Calculated properties

Compound & Method & Remark & Static relative permittivity \\
\hline
Zn–Ge–W–In–O glass (15.1 at.% Zn, 11 at.% Ge, 6.6 at.% W, 4.1 at.% In and 63.2 at.% O) & r²SCAN & a learned potential made the glass & 10.7 \\
Zn–In–Ga–O glass (20.3 at.% Zn, 14.1 at.% In, 9.7 at.% Ga and 55.9 at.% O) & r²SCAN & a learned potential made the glass & 13.3 \\
Si–Ca–B–Al–O glass (15.9 at.% Si, 9.7 at.% Ca, 7.4 at.% B, 5.8 at.% Al and 61.2 at.% O) & r²SCAN & a learned potential made the glass & 6.79 \\
Zn–W–Si–O glass (26 at.% Zn, 7.9 at.% W, 5.5 at.% Si and 60.6 at.% O) & r²SCAN & a learned potential made the glass & 11.3 \\
amorphous Ti50Pb35Bi15 oxide & r²SCAN & a learned potential made the glass & 29.5 \\
Si–La–Ti–Y–O glass (17.7 at.% Si, 10.2 at.% La, 5.7 at.% Ti, 1.8 at.% Y and 64.7 at.% O) & r²SCAN & a learned potential made the glass & 12.2 \\
Si–B–Zr–O–N glass (25.5 at.% Si, 13.2 at.% B, 2.5 at.% Zr, 25.3 at.% O and 33.6 at.% N) & r²SCAN & a learned potential made the glass & 6.89 \\
Si–Ca–Mg–Al–O–N glass (32.3 at.% Si, 6.1 at.% Ca, 3.1 at.% Mg, 2.2 at.% Al, 14.6 at.% O and 41.7 at.% N) & r²SCAN & a learned potential made the glass & 9.67 \\
La–B–Si–Al–O–N glass (13.1 at.% La, 11.8 at.% B, 10 at.% Si, 8.7 at.% Al, 28.2 at.% O and 28.2 at.% N) & r²SCAN & a learned potential made the glass & 13.9 \\
GeAsSeS glass (atomic ratio Ge:As:Se:S = 6:44:37:13) & r²SCAN & a learned potential made the glass & 10.5 \\
La–Ti–Sc–O glass (18.7 at.% La, 13.1 at.% Ti, 5.6 at.% Sc and 62.6 at.% O) & r²SCAN & a learned potential made the glass & 23.5 \\
Ge$_3$Se$_3$S$_4$ glass & r²SCAN & a learned potential made the glass & 6.59 \\
Zn–In–Ge–O glass (23.2 at.% Zn, 11.2 at.% In, 8.6 at.% Ge and 57.1 at.% O) & r²SCAN & a learned potential made the glass & 12.3 \\
Hf–La–Si–O glass (18.1 at.% Hf, 8.7 at.% La, 8 at.% Si and 65.2 at.% O) & r²SCAN & a learned potential made the glass & 16.3 \\
Ta–Si–O glass (27.3 at.% Ta, 1.4 at.% Si and 71.2 at.% O) & r²SCAN & a learned potential made the glass & 16.5 \\
Zn–Ga–O glass (37.5 at.% Zn, 10 at.% Ga and 52.5 at.% O) & r²SCAN & a learned potential made the glass & 12.2 \\
GeSiTe glass (atomic ratio Ge:Si:Te = 33:17:50) & r²SCAN & a learned potential made the glass & 18.1 \\
Bi–Pb–Ba–O glass (19.8 at.% Bi, 16.2 at.% Pb, 9 at.% Ba and 55 at.% O) & r²SCAN & a learned potential made the glass & 15.9 \\
amorphous H42B23N23C12 at 2.002 g/cm³ & r²SCAN & a learned potential made the glass & 5.70 \\
amorphous Zn59Ge21W20 oxide & r²SCAN & a learned potential made the glass & 12.4 \\
amorphous Ga56Ge30Al14 oxide & r²SCAN & a learned potential made the glass & 10.7 \\
amorphous Sn80Zn20 oxide & r²SCAN & a learned potential made the glass & 14.4 \\
GeTeSe glass (atomic ratio Ge:Te:Se = 15:51:34) & r²SCAN & a learned potential made the glass & 19.4 \\
Si–K–P–Ge–O glass (19.1 at.% Si, 11.5 at.% K, 5.3 at.% P, 2.3 at.% Ge and 61.8 at.% O) & r²SCAN & a learned potential made the glass & 5.33 \\